Calculated properties

compound & case & theory & result \\
\hline
Si-terminated NbSi$_{2}$(10$\bar{1}$2) slab with Ru substituted at one Si site 1.9 Å below the surface & - & rev-vdW-DF2 & height h of Ru above the top atoms of the bare surface -1.81 Å; off-centre displacement of the ruthenium atom 0.10 Å; d$_{min}$(Ru–Si) 2.51 Å; d$_{min}$(Ru–Nb) 2.57 Å; Bader net atomic charge Q(Ru) -0.78 e; maximum displacement of the host atoms 0.17 Å \\
substitutional Ru atom in the top layer of Mo(110) & - & rev-vdW-DF2 & height h of Ru above the top atoms of the bare surface -0.10 Å; off-centre displacement of the ruthenium atom 0.10 Å; d$_{min}$(Ru–Mo) 2.59 Å; Bader net atomic charge Q(Ru) -0.72 e; maximum displacement of the host atoms 0.03 Å \\
Ru in place of one Rh atom 0.7 Å below the stepped Rh(211) surface & - & rev-vdW-DF2 & height h of Ru above the top atoms of the bare surface -0.78 Å; off-centre displacement of the ruthenium atom 0.07 Å; d$_{min}$(Ru–Rh) 2.59 Å; Bader net atomic charge Q(Ru) 0.20 e; maximum displacement of the host atoms 0.03 Å \\
Ru in place of one Ni atom 0.1 Å below the Ni/Si-terminated NiSi(010) surface & axes b < a < c & rev-vdW-DF2 & height h of Ru above the top atoms of the bare surface 0.11 Å; off-centre displacement of the ruthenium atom 0.24 Å; d$_{min}$(Ru–Si) 2.33 Å; d$_{min}$(Ru–Ni) 2.71 Å; Bader net atomic charge Q(Ru) -0.80 e; maximum displacement of the host atoms 0.15 Å \\